Computed values

crystal	symmetry	case	theory	result
FeCoAl2	P4/mmm	-	GGA-PBEsol	lattice constant a 4.017 Å; lattice constant c 2.815 Å
La4SnSb2	I-42d	neutral V_Sb defect, supercell size: 28 atoms	HSEsol	density of states within about 0.4 eV of the Fermi level 0.864 states/eV per atom
YSc4AlN6	Pmm2	neutral N vacancy (site 2 of 6), 48-atom cell, from the pure elements	r2SCAN+D3(BJ)	formation energy 3.16 eV
HfCoSi	P4/nmm	Ni substituting for Co, 1 in 8	r²SCAN	substitution energy -0.16 eV
Pb3O4	Pbam	Ga_Pb defect (site 2 of 2), site fraction 1/12	r²SCAN	substitution energy -0.18 eV
BaRhBiO6	P312	neutral V_O defect, supercell size: 27 atoms	r²SCAN	mean outward shift of the defect site's first shell of neighbours 0.201 Å; largest shift of a host atom 0.351 Å
LaScC	Pmmn	-	PET-OMat-S (machine-learned potential)	volume 23.1 Å³/atom
Ag2GeS3	Cmc21	Re substituting for Ge, 16.7% Re	r²SCAN	net spin moment of the cell 1 μB; largest spin moment on one atom 0.503 μB
Zr3Pt5	P4/mmm	Hf substituting for Zr (14-fold site), 1 in 12	GGA-PBEsol	density of states within about 0.4 eV of the Fermi level 0.459 states/eV per atom
LiBaBO3	P2_1/c, no. 14	substitutional Zn on the B site, sublattice concentration 1/8	r²SCAN	net spin moment of the cell 1 μB; largest spin moment on one atom 0.313 μB
SrCaNI	P-6m2	S substituting for I (next to 6 Ca), 1 in 8	GGA-PBEsol	net spin moment of the cell 1 μB; largest spin moment on one atom 0.244 μB
Ag2In3	C2/m	-	GGA-PBEsol	lowest optical phonon at the zone centre (negative if imaginary) 45.48 cm⁻¹